DFT results

| Compound | Space group | Case | Functional | Remark | Result |
|---|---|---|---|---|---|
| a-SiO2 slab with 4.1 surface OH per nm² | - | reaction O-H* + MoCl5 → O-MoCl4* + HCl at a full inhibitor layer of 1,3-dimethylimidazol-2-ylidene (bound by IMe + H* → C5H9N2*; 0.7 per nm²), lateral cell area 1.45 nm², under 10 Pa of gas | transition-state theory on r²SCAN+rVV10 | not checked against measurements; one patch of a glass that a learned potential made; the slab has a lower form; with estimated vibrations | lg(r_net / s⁻¹) per site, competing pathways excluded, T = 250 °C -6.1; lg(r_net / s⁻¹) per site, competing pathways excluded, T = 400 °C -1.8; lg(r_net / s⁻¹) per site, competing pathways excluded, T = 550 °C 0.5 |
| gas-phase ion-pair formation e⁻ + InH2(NEtMe) → InH2⁻ + NEtMe⁺ (rearranged) + e⁻ | - | - | CCSD(T)//ωB97X-D3(BJ) | not checked against measurements | 0 K thermochemical threshold energy 6.60 eV |
| a-InGaZnO4 | - | Ga atom (bonded to 4 O; 3.61 Å from the defect) at an O vacancy (charge 0; the missing O was bonded to 3 In and 1 Ga; nearest metals Ga at 1.8 Å, In at 2.0 Å, In at 2.3 Å, In at 2.6 Å and Ga at 3.6 Å) | r2SCAN | not checked against measurements; a learned potential made the glass; it may ionize in a larger cell; with the core hole its sign may differ | Ga 1s XPS binding energy shift (initial-state approximation) referenced to the mean of all Ga sites in the defect-free film -0.13 eV; Ga 1s BE shift (initial state only, same atom, defective minus pristine) -0.04 eV |
| fcc Rh/FeB-type TiSi interface with (111)/(010) orientation | - | stacking from bottom to top, 15:3 coincidence cell, strain ≤ 1.9%, close-packed rows rotated by 8° from one crystal to the next | r2SCAN | an idealized interface; a lower structure may exist | interfacial layer separation between the bottom Rh and the top TiSi 1.97 Å; closest Rh–Si contact across the lower Rh/upper TiSi interface 2.30 Å; closest Rh–Ti contact across the lower Rh/upper TiSi interface 2.34 Å |
| the gas-phase dissociative ionization e⁻ + HfCl4(thf) → HfCl3(thf) + Cl⁺ + 2 e⁻ | - | thf: tetrahydrofuran | PBE0-D3(BJ)//ωB97X-D3(BJ) | not checked against measurements | 0 K thermochemical threshold energy 18.08 eV |
| Os | No. 194 | interstitial H, most favorable position, H 6-fold coordinated by Os, with respect to H in gaseous H2 | r2SCAN | - | E_sol (no ZPE) 0.93 eV; dissolution energy including zero-point vibrational energy 0.96 eV |
| SiH2I2 adsorbed on hydroxylated anatase TiO2(001), with 4.7 terminal OH per nm² | - | coverage 0.78 per nm², reacted: split into SiH2I (on O) and I (on Ti), 1 I-Si bond opened | RPBE-D3//r²SCAN+rVV10 | not checked against measurements; the real surface's reconstruction is left out; other products may be lower | E_ads for reactive adsorption from the gas phase (negative if exothermic) -0.97 eV |
| NO adsorbed on W(110) | - | - | optB88-vdW//rev-vdW-DF2 | the same calculation in rev-vdW-DF2 missed its lab check on binding energies; some starts fell apart, so it may be short-lived | harmonic Gibbs free energy of adsorption at 10 Pa and 200 °C -2.48 eV; harmonic Gibbs free energy of adsorption at 10 Pa and 300 °C -2.23 eV; harmonic Gibbs free energy of adsorption at 10 Pa and 400 °C -1.97 eV |
| beta-Si3N4 | P63/m | vacancy of N, charge 0, spin 1/2, on the N site with 3 Si at a mean 1.73 Å, about Cs symmetry, nucleus: N with 3 Si at 1.73 to 1.76 Å, 4.25 Å from the atom with the most spin, mean of 2 alike | HSE06 | - | spin-up minus spin-down p occupation in the atom's PAW sphere 0.011 electrons |
| perovskite BaTiO3 with 2 Nb for Ti and 1 Ba vacancy in 8 formula units | - | lowest arrangement found, stress-free, space group Cm, pseudocubic axes a ≤ b ≤ c, single domain at 0 K and fixed strain | PBEsol | the same calculation in r2SCAN+rVV10 missed its lab check; the cell is polar, so this may be a frozen ferroelectric's response | average static permittivity ⟨ε_s⟩ 88.5; total (electronic + ionic) dielectric constant along a 78.3; static dielectric constant along b 78.3; static permittivity parallel to the c axis 109 |
| bare Mo(110) surface | - | C atom (in C4H4S; bonded to H and C, and to 3 Mo of the surface) of reacted thiophene (rearranged), at a coverage of 0.89/nm² | RPBE ΔSCF on r²SCAN+rVV10 geometries | its lab check passed, but had no case like this; other products may be lower | binding energy E_b of the carbon 1s level with respect to the Fermi energy after calibration to one experimental line 283.87 eV |
| gaseous SeO2(OH)2 | - | name: dihydroxodioxoselenium | binary-encounter-Bethe (BEB) theory on Hartree-Fock orbitals with an ωB97M-V threshold | not checked against measurements | rate coefficient for ionization by electron impact (Maxwell–Boltzmann distribution, k_BT_e = 2 eV) 4e-17 m³/s; rate coefficient for ionization by electron impact (Maxwell–Boltzmann distribution, k_BT_e = 3 eV) 5.4e-16 m³/s; rate coefficient for ionization by electron impact (Maxwell–Boltzmann distribution, k_BT_e = 5 eV) 5.3e-15 m³/s; rate coefficient for ionization by electron impact (Maxwell–Boltzmann distribution, k_BT_e = 10 eV) 3.9e-14 m³/s |